Simulation summary

We ran r2SCAN+rVV10 on the etch step (*N)SiCl3 + Cl2(g) → *NCl + SiCl4(g) (Cl2 breaking the last Si-N back bond; once the site has reacted with 2 HCl) on β-Si3N4(0001) slab covered with 6.0 Cl/nm² and 6.0 NH/nm² (1.50 nm² cell) (remark: includes the strain of a crowded layer) and found that its Si-Cl distance at the transition state (a bond that the reaction forms) is 3.61 Å, its N-Cl distance at the transition state (a bond that the reaction forms) is 2.12 Å, its scissile Cl–Cl bond length in the transition-state geometry is 2.25 Å and its scissile Si–N bond length in the transition structure is 2.39 Å.